DFT results

Meep, on r2SCAN gives rhombohedral Cu$_2$SnSe$_2$Br$_2$ (space group R$\bar{3}$m) a wire grid polarizer contrast ratio at 193 nm of 34.3 dB and a TM transmittance of the wire-grid polarizer at 193 nm of 28 %.
r2SCAN+rVV10 predicts that monoclinic Hg$_4$Ga$_2$Te$_6$IBr (space group Cm) has a ρ of 6.75 g/cm³, a ΔE vs. competing phases of 23 meV atom⁻¹ and a crystal binding energy relative to isolated atoms of 2.25 eV atom⁻¹.
r2SCAN predicts that rhombohedral TlAgBi$_2$SnS$_5$ (space group R3m) has an average volume per atom of 24.9 Å³/atom.
r2SCAN predicts that CaH2 (space group P42/mnm) has a formation energy of -0.55 eV atom⁻¹. In the lab, CaH2 (Pnma) shows a formation enthalpy of -0.653 eV/atom (298.15 K).
Boltzmann equation in r2SCAN+U predicts that orthorhombic Ni$_2$MnO$_4$ (space group Cmmm) (temperature: 300) (remark: without scattering by spins) has an average κ$_{lat}$ (r2SCAN+U, 300 K) of 18.3 W/mK, a minimum over directions of the lattice thermal conductivity κ$_l$ at 300 K from Boltzmann transport using r2SCAN with a Hubbard U correction of 12.61 W/mK and a lattice thermal conductivity anisotropy κ$_{max}$/κ$_{min}$ at 300 K (r2SCAN+U, BTE) of 2.27.
r2SCAN predicts that rhombohedral MgSi$_{10}$C$_{10}$ (space group R3m) has a κ$_L$ along a at 300 K (BTE, r2SCAN) of 138.60 W/mK, a κ$_L$ along b at 300 K (r2SCAN, phonon BTE) of 138.60 W/mK, a c-axis κ$_{lat}$ at 300 K from first-principles Boltzmann transport (r²SCAN) of 50.55 W/mK, a Λ$_{50}$ at 300 K (phonon BTE, r2SCAN) of 94.2 nm, a κ$_L$ (avg., isotopically pure, 300 K, r2SCAN-BTE) of 127.92 W/mK and a four-phonon scattering rate of heat-carrying phonons normalized to their total rate at 300 K (Boltzmann equation, r2SCAN functional) of 4.4 %.
r2SCAN, quasi-harmonic to first order gives L21 MgNi$_2$Sb a r2SCAN-calculated average linear thermal expansivity at T = 300 K of 22.9 ppm/K, an average Grüneisen parameter at 300 K (r2SCAN) of 3.07 and a thermal pressure coefficient αK_T at 300 K calculated with r²SCAN of 8.47 MPa/K.
r2SCAN predicts that hexagonal Zr$_6$PtPb$_2$ (space group P$\bar{6}$2m) has an average volume per atom of 22.7 Å³/atom.